Calculated properties

manganese titanium selenide Mn2TiSe6 (C2/m); r2SCAN+rVV10; mean Bader charge (Mn): 1.14 e; mean Bader charge (Ti): 1.72 e; mean Bader charge (Se): -0.67 e
La2MnRh3Sn4 intermetallic (P-4m2); DFT (r2SCAN); states at Fermi level with spin-orbit coupling: 0.59 per eV per atom